DFT results

Within r2SCAN+rVV10, the reaction P-O + CH3OH → P-OCH3 + H-O of one molecule with one P-O bond in P-doped amorphous SiO2 (PSG) with eight Si atoms for every P atom (simulation cell Si32P4O74) (1.58 Å P–O bond, the one site taken for a low TS, attacked P neighbours 4 O, leaving O neighbours 1 P and 1 Si, 137° to the bond, IS with the molecule adjacent) (remark: the glass is a bond-switching model) is found to have an atoms-in-molecules (AIM) charge on the P undergoing attack of 3.76 e, a Bader charge on the leaving O atom of -1.59 e, a Bader charge of the oxygen from the molecule of -1.16 e and a transferred-H Bader charge of 0.60 e.